Q: What does derived from AMSET without the carriers' screening of phonons (r2SCAN's bands fitted to HSE06's, with spin-orbit coupling), and from the phonons' Boltzmann equation (r2SCAN+rVV10) give for orthorhombic MgSiN₂?
A: The figure of merit zT at 900 K and optimal hole doping, with κ_l scaled from its 300 K value is 0.026.

Q: What does derived from AMSET without the carriers' screening of phonons (r2SCAN's bands fitted to HSE06's, with spin-orbit coupling), and from the phonons' Boltzmann equation (r2SCAN+rVV10) give for Al2CS (P-3m1) (temperature: 900, bands: hse06, carriers: holes, doping: 19)?
A: The figure of merit zT at 900 K and optimal hole doping, with κ_l scaled from its 300 K value is 0.0436.

Task: estimate the derived from AMSET without the carriers' screening of phonons (r2SCAN's bands fitted to HSE06's, with spin-orbit coupling), and from the phonons' Boltzmann equation (r2SCAN+rVV10) result for CsYZnTe₃ (Cmcm).
Answer: figure of merit zT at 900 K and optimal hole doping, with κ_l scaled from its 300 K value 0.62

Q: What does derived from AMSET without the carriers' screening of phonons (r2SCAN's bands fitted to HSE06's, with spin-orbit coupling), and from the phonons' Boltzmann equation (r2SCAN) give for cubic ZnIn₂S₄ (temperature: 300)?
A: The figure of merit zT at 900 K and optimal hole doping, with κ_l scaled from its 300 K value is 0.506.

Q: What does derived from AMSET without the carriers' screening of phonons (r2SCAN's bands fitted to HSE06's, with spin-orbit coupling), and from the phonons' Boltzmann equation (r2SCAN) give for Ag2BeSiTe4 (I-42m) (temperature: 900, bands: hse06, carriers: holes, doping: 19)?
A: The figure of merit zT at 900 K and optimal hole doping, with κ_l scaled from its 300 K value is 1.18.

Q: What does derived from AMSET without the carriers' screening of phonons (r2SCAN's bands fitted to HSE06's, with spin-orbit coupling), and from the phonons' Boltzmann equation (r2SCAN+rVV10) give for PbZrO₃ (R3̄)?
A: The figure of merit zT at 900 K and optimal hole doping, with κ_l scaled from its 300 K value is 0.131.

Task: estimate the derived from AMSET without the carriers' screening of phonons (r2SCAN's bands fitted to HSE06's, with spin-orbit coupling), and from the phonons' Boltzmann equation (r2SCAN+rVV10) result for Sr₃(BO₃)As (P6₃/mmc).
Answer: figure of merit zT at 900 K and optimal hole doping, with κ_l scaled from its 300 K value 0.264

Q: What does derived from AMSET without the carriers' screening of phonons (r2SCAN's bands fitted to HSE06's, with spin-orbit coupling), and from the phonons' Boltzmann equation (r2SCAN+U) give for TiSnO₄ (P4̄2₁m) (temperature: 300)?
A: The figure of merit zT at 900 K and optimal hole doping, with κ_l scaled from its 300 K value is 0.0437.

Task: estimate the derived from AMSET without the carriers' screening of phonons (r2SCAN's bands fitted to HSE06's, with spin-orbit coupling), and from the phonons' Boltzmann equation (r2SCAN+rVV10) result for ScSbS₃ (P2₁/m).
Answer: figure of merit zT at 900 K and optimal hole doping, with κ_l scaled from its 300 K value 0.276

Task: estimate the derived from AMSET without the carriers' screening of phonons (r2SCAN's bands fitted to HSE06's, with spin-orbit coupling), and from the phonons' Boltzmann equation (r2SCAN) result for MgCdZn₂Te₄ (I4̄) (temperature: 300).
Answer: figure of merit zT at 900 K and optimal hole doping, with κ_l scaled from its 300 K value 0.518

Task: estimate the derived from AMSET without the carriers' screening of phonons (r2SCAN's bands fitted to HSE06's, with spin-orbit coupling), and from the phonons' Boltzmann equation (r2SCAN+rVV10) result for MgCd3Se4 (P-43m).
Answer: figure of merit zT at 900 K and optimal hole doping, with κ_l scaled from its 300 K value 0.56

Q: What does derived from AMSET without the carriers' screening of phonons (r2SCAN's bands fitted to HSE06's, with spin-orbit coupling), and from the phonons' Boltzmann equation (r2SCAN+rVV10) give for ZrI₂ (R3m)?
A: The figure of merit zT at 900 K and optimal hole doping, with κ_l scaled from its 300 K value is 1.564.

Task: estimate the derived from AMSET without the carriers' screening of phonons (r2SCAN's bands fitted to HSE06's, with spin-orbit coupling), and from the phonons' Boltzmann equation (r2SCAN+rVV10) result for CsLaZnTe3 (Cmcm).
Answer: figure of merit zT at 900 K and optimal hole doping, with κ_l scaled from its 300 K value 0.643

Q: What does derived from AMSET without the carriers' screening of phonons (r2SCAN's bands fitted to HSE06's, with spin-orbit coupling), and from the phonons' Boltzmann equation (r2SCAN+rVV10) give for MgSb₄Te₇ (P3̄m1)?
A: The figure of merit zT at 900 K and optimal hole doping, with κ_l scaled from its 300 K value is 0.495.

Task: estimate the derived from AMSET without the carriers' screening of phonons (r2SCAN's bands fitted to HSE06's, with spin-orbit coupling), and from the phonons' Boltzmann equation (r2SCAN) result for Sc3InS6 (C2/c) (temperature: 900, bands: hse06, carriers: holes, doping: 19).
Answer: figure of merit zT at 900 K and optimal hole doping, with κ_l scaled from its 300 K value 0.559

Task: estimate the derived from AMSET without the carriers' screening of phonons (r2SCAN's bands fitted to HSE06's, with spin-orbit coupling), and from the phonons' Boltzmann equation (r2SCAN+rVV10) result for RbBi₄Se₇ (C2/m).
Answer: figure of merit zT at 900 K and optimal hole doping, with κ_l scaled from its 300 K value 0.757